Relaxed structures from a DFT study of a neutral P atom on Si's site in clean Si(001)-2×1, strained by +1.5% in its plane

They can include metastable forms, forms that only their symmetry keeps from distorting, and reference structures, such as a clean host or a free molecule. Many lattices were held, and may come from another functional. Learned potentials proposed many of the starting structures, and made any amorphous part.

A slab (32 H, 1 P and 223 Si atoms, net moment 1 μB), relaxed in r2SCAN+rVV10 with the first 64 atoms held:
256
Lattice="15.6054 0 0 0 15.6054 0 0 0 30" pbc="T T F"
H 1.144 1.951 6
H 2.758 1.951 6
H 5.045 1.951 6
H 6.659 1.951 6
H 8.946 1.951 6
H 10.56 1.951 6
H 12.848 1.951 6
H 14.462 1.951 6
H 1.144 5.852 6
H 2.758 5.852 6
H 5.045 5.852 6
H 6.659 5.852 6
H 8.946 5.852 6
H 10.56 5.852 6
H 12.848 5.852 6
H 14.462 5.852 6
H 1.144 9.753 6
H 2.758 9.753 6
H 5.045 9.753 6
H 6.659 9.753 6
H 8.946 9.753 6
H 10.56 9.753 6
H 12.848 9.753 6
H 14.462 9.753 6
H 1.144 13.655 6
H 2.758 13.655 6
H 5.045 13.655 6
H 6.659 13.655 6
H 8.946 13.655 6
H 10.56 13.655 6
H 12.848 13.655 6
H 14.462 13.655 6
Si 0 1.951 6.955
Si 3.901 1.951 6.955
Si 7.803 1.951 6.955
Si 11.704 1.951 6.955
Si 0 5.852 6.955
Si 3.901 5.852 6.955
Si 7.803 5.852 6.955
Si 11.704 5.852 6.955
Si 0 9.753 6.955
Si 3.901 9.753 6.955
Si 7.803 9.753 6.955
Si 11.704 9.753 6.955
Si 0 13.655 6.955
Si 3.901 13.655 6.955
Si 7.803 13.655 6.955
Si 11.704 13.655 6.955
Si 0 0 8.3
Si 3.901 0 8.3
Si 7.803 0 8.3
Si 11.704 0 8.3
Si 0 3.901 8.3
Si 3.901 3.901 8.3
Si 7.803 3.901 8.3
Si 11.704 3.901 8.3
Si 0 7.803 8.3
Si 3.901 7.803 8.3
Si 7.803 7.803 8.3
Si 11.704 7.803 8.3
Si 0 11.704 8.3
Si 3.901 11.704 8.3
Si 7.803 11.704 8.3
Si 11.704 11.704 8.3
Si 1.95 -0.001 9.639
Si 5.852 -0.001 9.647
Si 9.754 -0.001 9.639
Si 13.655 -0.001 9.647
Si 1.95 3.901 9.639
Si 5.852 3.901 9.647
Si 9.753 3.901 9.638
Si 13.655 3.901 9.647
Si 1.951 7.802 9.639
Si 5.852 7.802 9.648
Si 9.754 7.802 9.639
Si 13.655 7.802 9.647
Si 1.95 11.704 9.639
Si 5.852 11.703 9.647
Si 9.753 11.704 9.639
Si 13.655 11.703 9.647
Si 5.852 1.95 10.994
Si 13.655 1.95 10.994
Si 1.95 1.95 10.978
Si 9.754 1.95 10.978
Si 1.949 5.851 10.978
Si 5.851 5.851 10.995
Si 9.753 5.851 10.978
Si 13.654 5.851 10.994
Si 1.949 9.753 10.979
Si 5.851 9.753 10.995
Si 9.753 9.753 10.978
Si 13.654 9.753 10.994
Si 1.949 13.654 10.98
Si 5.852 13.654 10.995
Si 9.754 13.654 10.979
Si 13.655 13.654 10.995
Si 0.009 1.949 12.329
Si 3.892 1.949 12.328
Si 7.813 1.948 12.329
Si 11.696 1.95 12.329
Si 0.008 5.85 12.33
Si 3.891 5.85 12.33
Si 7.812 5.85 12.329
Si 11.695 5.85 12.329
Si 0.007 9.752 12.33
Si 3.89 9.754 12.329
Si 7.812 9.752 12.329
Si 11.694 9.753 12.33
Si 0.008 13.653 12.334
Si 3.891 13.654 12.329
Si 7.813 13.654 12.33
Si 11.696 13.654 12.33
Si 0.011 0.001 13.676
Si 3.887 -0.001 13.673
Si 11.689 0 13.673
Si 0.016 3.899 13.674
Si 3.89 3.898 13.673
Si 7.822 3.898 13.671
Si 11.696 3.9 13.674
Si 0.008 7.801 13.673
Si 3.882 7.802 13.671
Si 7.811 7.801 13.673
Si 11.685 7.802 13.672
Si 0.012 11.7 13.677
Si 3.888 11.704 13.673
Si 7.82 11.703 13.673
Si 11.695 11.703 13.675
Si 7.815 15.604 13.675
Si 1.95 0 15.046
Si 13.651 0.002 14.99
Si 1.953 3.898 15.045
Si 5.858 3.895 14.984
Si 9.759 3.898 15.045
Si 13.66 3.899 14.992
Si 1.945 7.801 15.044
Si 5.845 7.801 14.986
Si 9.748 7.802 15.045
Si 13.647 7.801 14.988
Si 1.951 11.703 15.046
Si 5.855 11.705 14.984
Si 9.759 11.704 15.046
Si 13.656 11.701 14.996
Si 5.85 15.604 14.989
Si 9.753 15.604 15.046
Si 5.858 1.949 16.322
Si 13.656 1.95 16.327
Si 5.85 5.846 16.312
Si 13.653 5.853 16.321
Si 13.648 9.745 16.328
Si 5.848 9.755 16.314
Si 5.855 13.653 16.32
Si 13.654 13.658 16.322
Si 1.956 1.949 16.402
Si 9.759 1.948 16.401
Si 1.949 5.85 16.397
Si 9.753 5.85 16.397
Si 1.948 9.751 16.4
Si 9.752 9.753 16.398
Si 1.95 13.654 16.399
Si 9.757 13.654 16.401
Si 7.769 1.946 17.705
Si 11.747 1.948 17.712
Si 15.568 1.946 17.705
Si 3.95 1.952 17.705
Si 3.943 5.848 17.696
Si 7.758 5.849 17.694
Si 11.743 5.85 17.705
Si 15.563 5.852 17.702
Si 11.737 9.749 17.714
Si 3.943 9.755 17.7
Si 7.757 9.76 17.693
Si 15.561 9.75 17.705
Si 3.944 13.652 17.698
Si 7.765 13.655 17.703
Si 11.749 13.659 17.707
Si 15.563 13.66 17.704
Si 7.739 3.902 19.04
Si 15.536 3.899 19.039
Si 3.98 7.798 19.032
Si 7.756 7.805 19.022
Si 3.94 11.704 19.046
Si 7.73 11.704 19.044
Si 11.741 11.708 19.045
Si 15.526 11.706 19.038
Si 3.983 15.602 19.037
Si 11.777 0 19.059
Si 15.566 0 19.059
Si 3.946 3.907 19.05
Si 11.745 3.903 19.051
Si 11.764 7.792 19.059
Si 15.571 7.799 19.051
Si 7.774 15.603 19.052
Si 1.986 0 20.261
Si 9.779 0.001 20.288
Si 1.929 3.902 20.263
Si 9.733 3.891 20.277
Si 1.988 7.803 20.261
Si 9.744 7.803 20.27
Si 1.919 11.707 20.256
Si 9.734 11.709 20.267
Si 13.675 0.003 20.526
Si 5.847 3.887 20.506
Si 13.641 3.887 20.498
Si 5.88 7.818 20.489
Si 13.674 7.798 20.507
Si 5.83 11.705 20.506
Si 13.631 11.71 20.501
Si 5.877 15.601 20.499
Si 9.753 1.947 21.596
Si 1.956 1.952 21.574
Si 1.988 5.854 21.575
Si 9.725 5.851 21.57
Si 1.955 9.757 21.568
Si 9.703 9.757 21.565
Si 9.739 13.65 21.592
Si 1.948 13.654 21.573
Si 5.856 1.938 21.891
Si 13.649 1.959 21.918
Si 13.689 5.837 21.876
Si 5.893 5.86 21.867
Si 5.857 9.754 21.894
Si 13.675 9.754 21.884
Si 13.65 13.65 21.909
Si 5.848 13.656 21.893
P 7.952 5.846 23.024
Si 3.789 1.845 23.104
Si 11.565 1.89 23.115
Si 0.128 2.056 23.112
Si 7.91 2.087 23.102
Si 0.151 5.743 23.112
Si 11.613 5.797 23.091
Si 3.827 5.952 23.127
Si 3.786 9.657 23.098
Si 7.923 9.73 23.096
Si 11.59 9.755 23.068
Si 0.133 9.856 23.112
Si 0.12 13.552 23.113
Si 7.907 13.564 23.114
Si 3.78 13.757 23.105
Si 11.576 13.756 23.119
Si 1.001 0 23.834
Si 8.763 0.034 23.835
Si 2.931 3.898 23.839
Si 1.011 7.801 23.833
Si 10.622 7.764 23.829
Si 2.906 11.706 23.833
Si 10.63 11.741 23.829
Si 10.697 3.877 24.019
Si 8.361 7.731 24.371
Si 3.227 -0.001 24.515
Si 10.989 0.016 24.457
Si 0.704 3.899 24.526
Si 8.356 4.013 24.501
Si 3.237 7.811 24.511
Si 0.681 11.705 24.523
Si 8.42 11.651 24.452
